DFT results

Task: estimate the HSE06 result for Cu3LaTe3 (R-3).
Answer: calculated min. direct gap 1.74 eV, calculated band gap with SOC 0.93 eV and calculated minimum vertical band gap in the presence of SOC 1.50 eV

Q: What does HSE06 give for La3AsS6 (Cmc2_1)?
A: The calculated min. direct gap is 2.79 eV and the calculated band gap with SOC is 2.62 eV.

Task: estimate the HSE06 result for NaSr2RuO6 (P21/c).
Answer: calculated min. direct gap 1.18 eV

Q: What does GW (G₀W₀@r2SCAN) give for Al4In2O9 (P-3c1)?
A: The calculated min. direct gap is 6.10 eV, the quasiparticle residue at the top of the valence band is 0.80, the quasiparticle renormalization factor Z at the CBM is 0.85, the calculated band gap with SOC is 6.10 eV and the calculated minimum vertical band gap in the presence of SOC is 6.10 eV.

As measured, LuI3 (R-3) has a band gap of 4.2 eV.
Q: What does HSE06 give for LuI3 (R-3)?
A: The calculated min. direct gap is 4.16 eV, the calculated band gap with SOC is 3.51 eV and the calculated minimum vertical band gap in the presence of SOC is 3.95 eV.

Q: What does HSE06 give for LiAlSi2O6 (P21/c)?
A: The calculated min. direct gap is 7.59 eV and the calculated band gap with SOC is 7.55 eV.

Q: What does HSE06 give for CrICl2 (C2/m)?
A: The calculated min. direct gap is 2.80 eV and the calculated band gap with SOC is 2.68 eV.

Task: estimate the HSE06 result for YRbCs2Cl6 (Pmmn).
Answer: calculated min. direct gap 6.35 eV and calculated band gap with SOC 6.34 eV